Computed values

At the HISS level, oxygen interstitial close to the amorphous Al2O3/amorphous In3GaZn2O8 interface (7.3 Å into the amorphous In3GaZn2O8 from interface 2, bonded to 1 In + 1 O + 1 Zn at charge +2, bonded to 2 In + 2 Zn at charge -2) (remark: one site in one model; the glass itself may hold the carrier; the same calculation in HSE06 missed its lab check) shows an E_t − E_v (0/-2), a-In3GaZn2O8 of 2.28 eV.